transition-state theory on optB88-vdW//r²SCAN+rVV10 gives the reaction O-H* + Ru(EtCp)(dmpd) → O-Ru(dmpd)* + EtCpH (Ru(EtCp)(dmpd) = (2,4-dimethylpentadienyl)(ethylcyclopentadienyl)ruthenium) on amorphous Ta2O5 with 4.7 OH per nm² (1.27 nm² cell, gas at 10 Pa) (remark: r2SCAN+rVV10 missed its lab check on sticking probabilities; one patch of a glass that a learned potential made; the product can fall back, so it assumes a further step that takes 1 s; the saddle may be that of another motion; the slab has a lower form; with estimated vibrations) a base-10 logarithm of the per-site net rate in s⁻¹ at 150 °C, assuming no competing reactions of -4.9, a base-10 logarithm of the per-site net rate in s⁻¹ at 250 °C, assuming no competing reactions of -4.3, a base-10 logarithm of the per-site net rate in s⁻¹ at 350 °C, assuming no competing reactions of -5.7 and a base-10 logarithm of the per-site net rate in s⁻¹ at 450 °C, assuming no competing reactions of -6.7.

HSE06 (partly with r²SCAN force constants) + T-matrix and Boltzmann transport predicts that Fe at the In position in c-diindium trioxide (indium site of point symmetry S6, charge-neutral, total spin moment 5 μ_B per defect, defect density 1e20 cm⁻³) (remark: the same calculation in r2SCAN missed its lab check; leaves out scattering by the defect's spin or reorientation) has a lattice thermal conductivity at 300 K with defect scattering from the mass difference only of 12.5 W m⁻¹ K⁻¹ and a lattice thermal conductivity at 300 K with defect scattering from force-constant changes only of 12.6 W m⁻¹ K⁻¹.

r²SCAN+rVV10 predicts that bis(ethylcyclopentadienyl)ruthenium adsorbed on a full inhibitor layer of CF3COOH (bound by CF3COOH → C2O2F3* + ½ H2; 5.6 per nm²) on bare TiN(100) (1.78 nm² cell) (remark: not checked against measurements) has an E_ads of the molecule (negative = bound) of -0.74 eV.

transition-state theory with Eckart tunneling on PW6B95-D3(BJ)//ωB97X-D3(BJ) predicts that the formation of CoH(CH2CHCH2)(NH2)(CO)2 from Co(CH2CHCH2)(CO)2 and NH3 by gas-phase oxidative addition (remark: the same calculation in ωB97M-V missed its lab check on rates; may be far slower at low pressure) has a log10 k_HPL at 100 °C (k in cm³/molecule/s) of -35.8, a log10 k_HPL at 200 °C (k in cm³/molecule/s) of -31.1, a log10 k_HPL at 300 °C (k in cm³/molecule/s) of -28.0 and a log10 k_HPL at 400 °C (k in cm³/molecule/s) of -25.8.

unimolecular rate theory on CCSD(T)//PBE0-D3(BJ) gives gaseous CH3NCNCH3 (10 Pa partial pressure, N2 buffer gas at 100 Pa) (remark: the same calculation in ωB97M-V missed its lab check on main-group rates; faster routes may be missing) a log10 of the upper limit to the total single-step unimolecular decomposition rate in s⁻¹ at 100 °C of -21.5, a log10 of the upper limit to the total single-step unimolecular decomposition rate in s⁻¹ at 200 °C of -13.1, a log10 of the upper limit to the total single-step unimolecular decomposition rate in s⁻¹ at 300 °C of -7.6, a log10 of the upper limit to the total single-step unimolecular decomposition rate in s⁻¹ at 400 °C of -3.8 and a T(k_tot,upper = 0.01 s⁻¹) for one-step unimolecular decomposition of 465 °C.

rev-vdW-DF2 predicts that substitutional Se on the S site in freestanding GaS monolayer (remark: a lower bound, as the guest's own compounds aren't counted; not checked against measurements) has a Ga-rich formation energy for charge state q = 0, with selenium supplied from solid Se of -1.03 eV and a S-rich formation energy for charge state q = 0, with selenium supplied from solid Se of 0.25 eV.

transition-state theory on r²SCAN-D4//PBE0-D3(BJ) with Lindemann falloff gives the gas-phase reaction CH3N(CH3)CHO → HN(CH3)2 + CO (remark: the same calculation in ωB97M-V missed its lab check on main-group rates) a log10(k_uni/s⁻¹) at 300 °C, 100 Pa N2 buffer gas of -15.7.

r²SCAN predicts that an O self-interstitial adjacent to Ge at the Zr position in monoclinic zirconium(IV) oxide [P21/c, No. 14] (charge +2, on the O site with 3 Zr at 2.05 to 2.16 Å, atom: Ge with 5 O at 1.81 to 2.00 Å, part of the defect) has a ground-state partial charge on germanium from Bader analysis of 2.46 e.

HSE06 on r²SCAN geometries gives a Zn atom (bonded to 4 O; 2.67 Å from the defect) at interstitial H (charge +1; as a hydroxyl; nearest metals Zn at 2.4 Å, Zn at 2.6 Å, Zn at 2.6 Å, Zn at 2.6 Å and Zn at 2.7 Å) in amorphous Ga-Zn oxide (Ga:Zn = 1:5) (remark: such values missed their lab check; a learned potential made the glass) a C_Q (e²qQ/h) of ⁶⁷Zn of -30.1 MHz.

PBEsol predicts that the band of the Hf-F stretch of F bonded to two Hf (mixed with the skeletal bend at Hf bonded to four F and three O; 2 modes per cell) on amorphous HfO2 with a surface fluorine concentration of 6.7 at./nm² (1.2 nm² surface cell) (remark: such values missed their lab check in r2SCAN+rVV10; one small patch, and a learned potential made the glass; less sure, as it couples to atoms that were held) has an intensity-weighted band centre (harmonic) of 461 1/cm.

transition-state theory on r²SCAN+rVV10 (no better than guessing on published processes) predicts that the initial uptake of pentakis(dimethylamido)tantalum with no inhibitor on bare Cu(111) as against amorphous HfO2 with 6.7 × 10¹⁴ OH/cm² (p_precursor = 10 Pa) (remark: this method missed its lab check on sticking probabilities; first steps on ideal surfaces, not a film's selectivity; one patch of a glass that a learned potential made; this approach missed its lab check on selectivity; uptake on Cu(111) may be too high; uptake on HfO2 may be too high) has an orders of magnitude by which uptake on Cu(111) is faster than on HfO2 at 150 °C of 0.0, an orders of magnitude by which uptake on Cu(111) is faster than on HfO2 at 250 °C of 0.0 and an orders of magnitude by which uptake on Cu(111) is faster than on HfO2 at 350 °C of -0.2.

ωB97M-V/C-PCM//B3LYP-D4 with no outer waters gives the aqueous half-reaction [MoO(OH)4]⁻ + H2O + H⁺ + e⁻ ⇌ [Mo(OH)5(H2O)]⁻ (remark: the same calculation in ωB97M-V/SMD missed its lab check) an E°_red (vs. SHE) of -0.85 V.

rev-vdW-DF2 predicts that the reaction IrCl(CO)3* + AlH2* → Ir(CO)3* + AlH2Cl* on Ir(111) has a transition-state Ir–Cl bond length for the bond being broken of 3.18 angstrom, a Cl–Al distance in the transition state, forming bond of 3.11 angstrom, a modulus of the imaginary harmonic frequency of the transition structure on a rigid slab of 76 1/cm, a net Bader charge of the adsorbate at the transition state of 0.63 e and an E_ZPE(TS) − E_ZPE(IS) of 0.00 eV.

scalar-relativistic Hartree-Fock predicts that a free pair of neutral helium and lithium atoms (zero of energy at infinitely separated atoms, lowest electronic state obtained) (remark: not checked against measurements) has an interaction energy at a separation of 0.6 Å of 23.08 eV, an interaction energy at a separation of 0.7 Å of 14.27 eV, an interaction energy at a separation of 0.8 Å of 8.852 eV, an interaction energy at a separation of 0.9 Å of 5.524 eV, an interaction energy at a separation of 1 Å of 3.485 eV and an interaction energy at a separation of 1.1 Å of 2.240 eV.

transition-state theory with Eckart tunneling on PW6B95-D3(BJ)//ωB97X-D3(BJ) gives the gas-phase abstraction Ru(EtCp)(dmpd) + CH3 → Ru(CH3C(CH2)CHC(CH2)CH2)(EtCp) + CH4 (dmpd: 2,4-dimethylpentadienyl) (remark: not checked against measurements) a log10 k_HPL at 100 °C (k in cm³/molecule/s) of -16.9, a log10 k_HPL at 200 °C (k in cm³/molecule/s) of -16.2, a log10 k_HPL at 300 °C (k in cm³/molecule/s) of -15.7 and a log10 k_HPL at 400 °C (k in cm³/molecule/s) of -15.4.

ωB97X-D3(BJ) predicts that the vapor-phase conversion of MoCl5 and CH3 into MoCl4 and CH3Cl by an abstraction mechanism has a distance between the Mo and Cl atoms of the reacting bond in the first reactant of 2.28 angstrom, a Mayer bond order of the first reactant's reacting molybdenum–chlorine bond of 1.13 and a net charge on the Mo atom in reactant 1 by Hirshfeld partitioning of 0.65 e.

LDA predicts that tetragonal (P42/nmc) Hf0.5Zr0.5O2 with Gd on 6.25% of the cation sites, Ge on 3.12% of the cation sites and compensating vacancies on 1.56% of the O sites (stress-free, one quasi-random Zr15Hf14Gd2GeO63 cell) (remark: not checked against measurements) has a shortest lattice parameter of the pseudocubic cell of 5.042 angstrom, a second-longest pseudocubic lattice parameter of 5.043 angstrom and a long-axis lattice parameter of the pseudocubic cell of 5.092 angstrom.

HSE06 (relaxed in HSE06) gives a water molecule taken up intact or as two OH groups by an amorphous oxide of indium, gallium and zinc in the atomic ratio 2:1:3 (averaged over sites bordering voids) (remark: a learned potential made the glass; not checked against measurements, and a related check on crystals missed) an energy of the dissociated state (two OH groups) relative to the molecular state of -0.85 eV.

LDA predicts that tetragonal (P42/nmc) ZrO2 with Ga on 12.5% of the cation sites and compensating vacancies on 3.12% of the O sites (clamped to the polar phase's (111) plane at -2% biaxial strain, in its own lowest orientation, one quasi-random Zr28Ga4O62 cell) (remark: not checked against measurements; the tetragonal cell is distorted, and is tetragonal only on average) has a ⟨ε_∞⟩ of 5.35.

HSE06 ΔSCF on r²SCAN geometries predicts that Ge on Si's site next to N on O's site in alpha-quartz SiO2 [P3221] (charge -1, atom: Ge with 1 N at 1.72 Å and 3 O at 1.78 to 1.79 Å, part of the defect) (remark: such values missed their lab check) has a ΔE_B(Ge 2p) relative to Ge_Si (q = 0) of -2.36 eV.

LDA predicts that a parallel WS2 bilayer whose stacking order changes from AbA BcB to AbA CaC as one layer slides over the other (anion positions in capital letters, lowest atomic plane first) (remark: not checked against measurements) has a shear-type domain boundary energy (Frenkel-Kontorova) of 1.103 eV/nm, an energy per unit length of a tensile strain soliton (FK model) of 1.747 eV/nm and a tensile domain wall width (Frenkel-Kontorova model) of 6.25 nm.

r²SCAN gives Be at the Si position in 3C-carborundum [F-43m, No. 216] (most favourable atomic arrangement for each defect charge) (remark: not checked against measurements) a relaxation volume in charge state -1 with the Fermi level at the valence band maximum of -0.1 Å³, a defect relaxation volume in charge state -1 at E_F = E_CBM of 0.4 Å³, a strain derivative of the defect formation energy, dE_f/dε, for biaxial tension in the (001) plane, q = -1, E_F at the VBM of 2 meV/%, a rate of change of the formation energy with uniaxial-stress tensile strain along [110], q = -1, Fermi energy at the valence band edge, lowest value over orientations of -6 meV/% and a formation energy change per unit tensile strain under [110] uniaxial stress, highest value over orientations, q = -1, E_F at the valence band maximum of 8 meV/%.

PBEsol ΔSCF on HSE06 geometries predicts that an O atom (bonded to 1 Zn at 1.98 Å and 3 In at 2.08 to 2.16 Å; 6.6 Å into the amorphous In3GaZn2O8 from the interface) in a stack of amorphous Al2O3 on amorphous In3GaZn2O8 (remark: atoms' shifts narrowly missed their lab check; one small model of the interface) has a core-level shift (CLS) of O 1s from its mean binding energy at interior sites of the amorphous In3GaZn2O8 of 0.03 eV, an initial-state (IS) term of the O 1s core-level shift (CLS) with the mean line inside the amorphous In3GaZn2O8 taken as zero of 0.00 eV and a final-state contribution to the O 1s core-level shift relative to the mean line inside the amorphous In3GaZn2O8 of 0.03 eV.

rev-vdW-DF2 gives the reaction TiBr4(g) + 13 AlH(CH3)2(g) → Al3Ti(s) + 6 Al(CH3)3(g) + 4 Al(CH3)2Br(g) + 13/2 H2(g) (remark: this method missed its lab check, putting depositions too far uphill) a ΔE_elec of reaction of -7.33 eV, a reaction free energy ΔG(T = 200 °C, p_i = 1 bar for each gas) of -7.31 eV, a reaction free energy ΔG(T = 300 °C, p_i = 1 bar for each gas) of -7.38 eV and a reaction free energy ΔG(T = 400 °C, p_i = 1 bar for each gas) of -7.44 eV.